AuGaSn (F4̄3m) by GGA-PBEsol (remark: without LO-TO splitting) => top zone-centre optical mode 134 cm-1
CGe₁₃ (I4̄m2) by GGA-PBEsol (remark: without LO-TO splitting) => top zone-centre optical mode 444 cm-1
alpha-PbO (P4/nmm), -1.5% biaxial strain in the (110) plane by DFT-LDA (remark: without LO-TO splitting) => top zone-centre optical mode 446 cm-1
In₂Al₂PAs₃ (P4̄m2), biaxial ε∥ = -1%, (110) plane by r²SCAN (remark: without LO-TO splitting) => top zone-centre optical mode 376 cm-1